Comparing methods with experiment: density

FeP4 (C2221). Calculations give 4.2 g/cm³ with PBE, 4.24 g/cm³ with r2SCAN, 4.286 g/cm³ with HSE06 and 4.27 g/cm³ with r²SCAN+rVV10. Experiment gives 4.22 g/cm³ (orthorhombic high-pressure (p), 298 K, X-ray density).

Cr2S3 (R-3). Calculations give 4.484 g/cm³ with LDA and 4.227 g/cm³ with PBEsol. Measurements give 3.77 g/cm³ (rhombohedral).

SbOCl (P21/c). Calculations give 4.17 g/cm³ with r2SCAN and 4.4 g/cm³ with r²SCAN+rVV10. In the lab it is 4.31 g/cm³ and 4.36 g/cm³ (single crystal, X-ray density from cell, X-ray diffraction).

KTP-type TlTiO(PO4). Calculations give 5.42 g/cm³ with r2SCAN. Measurements give 5.41 g/cm³ (single crystal).

orthorhombic BaI2. Calculations give 4.92 g/cm³ with PBE, 4.99 g/cm³ with HSE06, 5.01 g/cm³ with r2SCAN, 5.316 g/cm³ with PBEsol and 5.25 g/cm³ with optB86b-vdW. In the lab it is 5.15 g/cm³ (printed as specific gravity).

K4MnBr6 (R-3c). Calculations give 3.19 g/cm³ with r2SCAN and 3.29 g/cm³ with r²SCAN+U+rVV10. In the lab it is 3.18 g/cm³ (K4CdCl6 type, powder, 298 K, pycnometry and X-ray).

NiCl2·2H2O (C2/m). Calculations give 2.429 g/cm³ with PBE and 2.66 g/cm³ with r²SCAN+U+rVV10. Measurements give 2.585 g/cm³ (X-ray density).

NaUO3 (Pnma). Calculations give 7.27 g/cm³ with r²SCAN+U and 7.29 g/cm³ with r2SCAN. Measurements give 7.2 g/cm³ (orthorhombic CaTiO3 type, X-ray density, X-ray powder diffraction).

TiBr2 (P-3m1). Calculations give 4.23 g/cm³ with r²SCAN+U+rVV10, 4.07 g/cm³ with r²SCANh, 5.084 g/cm³ with PBE+D3(BJ) and 4.43 g/cm³ with r²SCAN+rVV10. Measurements give 4.66 g/cm³ (CdI2 type, X-ray diffraction).

BaNiS2 (P4/nmm). Calculations give 5.09 g/cm³ with optB86b-vdW, 4.95 g/cm³ with PBE, 4.82 g/cm³ with r2SCAN, 4.93 g/cm³ with r²SCAN+rVV10 and 5.238 g/cm³ with PBEsol. Experiment gives 4.93 g/cm³ (tetragonal, single crystal, from cell volume, X-ray) and 4.94 g/cm³ (tetragonal, single crystal, directly measured density).

BaBr2·2H2O (C2/c). Calculations give 3.83 g/cm³ with r2SCAN and 3.767 g/cm³ with HSE06. Experiment gives 3.69 g/cm³ (monoclinic), 3.7 g/cm³ (298 K) and 3.872 g/cm³.

Au2O3 (Fdd2). Calculations give 10.54 g/cm³ with PBE, 11.04 g/cm³ with HSE06, 11.08 g/cm³ with r2SCAN, 11.19 g/cm³ with r²SCANh and 11.19 g/cm³ with PBEsol. Experiment gives 10.61 g/cm³ and 11.33 g/cm³.

SrCl2·2H2O (C2/c). Calculations give 2.73 g/cm³ with r²SCAN+D3 and 2.75 g/cm³ with r²SCAN+rVV10. In the lab it is 2.67 g/cm³.

K2S2O8 (P-1). Calculations give 2.47 g/cm³ with r2SCAN, 2.29 g/cm³ with HSE06 and 2.6 g/cm³ with r²SCAN+rVV10. Experiment gives 2477 kg/m³, or 2.477 g/cm³ (triclinic, 298 K).

vaesite (NiS2). Calculations give 4.49 g/cm³ with r²SCAN+rVV10, 4.848 g/cm³ with PBEsol, 4.42 g/cm³ with r2SCAN and 4.6 g/cm³ with PBE. Experiment gives 4.435 g/cm³ (vaesite, 298 K, X-ray cell volume), 4.45 g/cm³ (pycnometry), 4.437 g/cm³ (pyrite type, X-ray density) and 4.46 g/cm³ (pyrite).

rhombohedral K2Sn2O3 (R-3m). Calculations give 3.841 g/cm³ with PBE, 4.16 g/cm³ with r²SCAN+rVV10, 4.05 g/cm³ with r2SCAN, 3.99 g/cm³ with HSE06 and 4.092 g/cm³ with PBEsol. Measurements give 3.98 g/cm³ (rhombohedral).